First-principles data

We ran PBEsol on monoclinic ordered Zr$_2$Se$_{0.5}$S$_{0.5}$ [C2/m, no. 12] (remark: doubtful: the average over energy may be far from the value at the Fermi level itself, and can even change the other way) and found that its density of states within about 0.4 eV of the Fermi level is 0.614 states/eV per atom. We ran HSE06 on the neutral U vacancy in rhombohedral NaUO$_4$ [R$\bar{3}$m, no. 166] (supercell size: 24 atoms) and found that its net spin moment of the cell is 8 μB and its largest spin moment on one atom is 0.841 μB. When the neutral Ti vacancy in tetragonal Ti$_2$Te [I4/mmm, no. 139] (supercell size: 27 atoms) is calculated with r2SCAN, the density of states within about 0.4 eV of the Fermi level is 0.810 states/eV per atom. When hexagonal MgIn$_2$P$_2$ [P6$_3$/mmc, no. 194] is calculated with r2SCAN, the lattice constant a is 3.936 Å and the lattice constant c is 17.01 Å. We ran r2SCAN on triclinic Ir$_4$P$_5$N$_3$ [P1, no. 1] and found that its energy of formation is -0.3 eV/atom. When Ir (311) (film 13.9 angstroms in thickness) is calculated with HSE06, the theoretical band gap is 0.0 eV. Measurements on bulk Ir (fcc, Fm-3m) find a band gap of 0 eV (a metal, no gap). When monoclinic Nb$_3$WMo$_6$ [P2$_1$/m, no. 11] is calculated with r²SCAN+SOC, the theoretical band gap is 0.0 eV. We ran r2SCAN on Ge substituting for Si in Ta5AlSi2 [I4/mcm] (6.25% Ge) and found that its lattice constant a is 6.602 Å, its lattice constant c is 11.91 Å, its mean distance from the doped site to its 9 nearest neighbours is 2.623 Å and its change in volume per atom is 0.188 %. When monoclinic Ti$_2$Pd$_5$ (001) [C2/c, no. 15] (film 10.6 angstroms in thickness) is calculated with r2SCAN, the density of states within about 0.2 eV of the Fermi level is 0.665 states/eV per atom. When monoclinic V$_4$W$_5$ [C2/m, no. 12] is calculated with r2SCAN, the density of states within about 0.2 eV of the Fermi level is 0.688 states/eV per atom. We ran PBEsol+DMFT on Br at the B position in AlB2-type NbB$_2$ (25% Br doping) and found that its largest lasting moment of a d shell in the paramagnet is 0.130 μB and its largest instantaneous moment of a d shell is 1.681 μB. We ran PBEsol on orthorhombic ordered W$_{0.5}$Mo$_{0.5}$C (100) [Imm2, no. 44] (film 5.8 angstroms in thickness) and found that its theoretical band gap is 0.0 eV. As measured, bulk W0.5Mo0.5C (hexagonal, P-6m2) has a band gap of 0 eV (a metal, no gap).